{"compound": "Ag2SiSe3", "space_group": "Cc", "method": "r2SCAN+rVV10", "E_above_hull [meV per atom]": 10, "atomisation energy per atom [eV atom⁻¹]": 3.53, "ρ [g cm⁻³]": 5.77}
{"compound": "Cd2S3Zn", "space_group": "No. 44", "method": "DFT-r2SCAN", "E_above_hull [meV per atom]": 12, "atomisation energy per atom [eV atom⁻¹]": 2.93, "ρ [g cm⁻³]": 4.59}